First-principles data

compound, space group, case, theory, remark, workfunction [eV]
Pt5NiGe3, #38, "(0 1 0) slab, thickness t = 17.3 Å", DFT (r2SCAN), -, 5.0
Zr3Ir2PdAl3, -, "(10-10) film, film thickness ~12 Å, plane indexed on the ordered lattice", DFT (r2SCAN), -, 4.0
AgIn8, #139, "(1 0 0) slab, thickness t = 14.7 Å", DFT (r2SCAN), -, 4.0
Au4Ag5, #139, "(1 1 0) slab, thickness t = 12.2 Å", DFT (r2SCAN), -, 4.7
Rh6Al2B, #225, "(1 1 1) slab, thickness t = 18.0 Å", optB88-vdW, -, 5.2
Mo4ReS9Te, #8, "sheet, 2-layer-thick film", HSE06+D3(BJ), doubtful: this k-mesh is coarse for a metal, 4.0
Ti2AgAl3, P3m1, "(11-20) surface, 5.8 Å film", DFT (r2SCAN), -, 3.9
NiCuAl, #63, "(0 0 1) slab, thickness t = 5.7 Å", hybrid DFT (HSE06), -, 4.7
CaPdNiAl5, #44, "(0 1 0) slab, thickness t = 10.9 Å", hybrid DFT (HSE06), -, 4.1
Ba3Pd2Cu2, C2/m, "(010) surface, 10.9 Å film", hybrid DFT (HSE06), -, 2.5
Co3Cu4, #160, "(11-20) slab, thickness t = 3.7 Å", DFT (PBEsol), -, 4.5
Ti3MoAl2, #164, "(11-20) slab, thickness t = 8.9 Å", DFT (r2SCAN), -, 4.6
Ca2PtAu, #38, "(0 1 0) slab, thickness t = 5.8 Å", MVS, doubtful, 2.9
Y3NiGa3Si2, #189, "(10-10) slab, thickness t = 11.8 Å", DFT (r2SCAN), -, 3.1
HfTi2Te6, -, sheet, MS1, -, 4.9
MgPd3P, P21/m, "(010) surface, 7.8 Å film", r2SCAN+rVV10, -, 4.6
NbMo3, #225, "(1 1 0) slab, thickness t = 6.7 Å", HSE12s, -, 4.7
Hf2ZrNbS8, #6, "sheet, 2-layer-thick film", HSE06+D3(BJ), -, 5.5
Ca6O5F, C2/m, "(010) surface, 5.1 Å film", r2SCAN+D3(BJ), -, 2.4
VCoSi, R-3m, "(11-20) surface, 7.5 Å film", DFT (r2SCAN), doubtful, 4.5
Mn2AsSb, #187, "(11-20) slab, thickness t = 3.7 Å", v2-sregTM, -, 4.6
Zr2Nb2Pd, #139, "(1 0 1) slab, thickness t = 9.8 Å", DFT (r2SCAN), -, 3.2
BaScSi, #129, "(1 0 0) slab, thickness t = 7.2 Å", MGGAC, -, 2.9
BaPdAg2, #166, "(10-10) slab, thickness t = 8.0 Å", rev-vdW-DF2, "doubtful: the cells may differ in a second way, such as a distortion that only some of them made, so their differences needn't come from the stated change", 3.8